formula & case & theory & remark & result \\
\hline
Re-for-Ta substitution in amorphous Ru₃₇Ta₃₇N₂₆ & mean over sites & r2SCAN & not checked against measurements; a learned potential made the glass; only 2 sites gave a value; sites were chosen for an easy hop of the host's atom & barrier to hop into a neighbouring Ta vacancy 1.55 eV \\
Be-for-Ta substitution in amorphous Ta₅₀C₂₅N₂₅ & mean over sites & PBEsol on r²SCAN geometries & not checked against measurements; a learned potential made the glass; only 2 sites gave a value; sites were chosen for an easy hop of the host's atom & barrier to hop into a neighbouring Ta vacancy 0.36 eV \\
Zn-for-Ta substitution in amorphous Ta₅₀C₂₅N₂₅ & mean over sites & PBEsol on r²SCAN geometries & not checked against measurements; a learned potential made the glass; only 2 sites gave a value; sites were chosen for an easy hop of the host's atom & barrier to hop into a neighbouring Ta vacancy 0.08 eV \\
In-for-Ta substitution in amorphous TaB₂ & mean over sites & PBEsol on r²SCAN geometries & not checked against measurements; a learned potential made the glass; some hops end in hardly any well; only 2 sites gave a value; sites were chosen for an easy hop of the host's atom & barrier to hop into a neighbouring Ta vacancy 0.69 eV; activation energy of the vacancy hop relative to Ta's own (barrier difference less binding) -2.03 eV \\